AgLiP₂S₆ (space group C2) / PBE / average electron effective mass: 1.45 mₑ
CdZn5S6 (space group P3m1), at 1 GPa / PBEsol+U / average electron effective mass: 0.18 mₑ
NiNa₂O₂ (space group I4/mmm) / AM05 / average electron effective mass: 2.40 mₑ
GaInO₃ (space group R3c) / r2SCAN / average electron effective mass: 0.21 mₑ
HfTi3O8 (space group C222) / mBJ / average electron effective mass: 0.98 mₑ
InGaAl2O6 (space group R3), at 7.5 GPa / PBEsol / average electron effective mass: 0.32 mₑ
Ba₃Ge₂ (space group P4₃2₁2) / PBEsol / average electron effective mass: 0.66 mₑ
LiBiF4 (space group R-3m) / PBE+D3 (remark: doubtful) / average electron effective mass: 1.28 mₑ
Si3GeO8 (space group R-3) / PBEsol / average electron effective mass: 0.38 mₑ
PbCdBr4 (space group P2/m) / PBE / average electron effective mass: 0.68 mₑ
alpha-Si₃N₄, shear strain of +3.6% between the [0001] and [11̄00] directions / GFN1-xTB (tight binding) / average electron effective mass: 0.90 mₑ; vs observed: Si3N4 (amorphous): electron mass = 0.5 m_e (film, approximate value)
GeC₂O₆ (space group C2) / vdW-DF-cx / average electron effective mass: 0.77 mₑ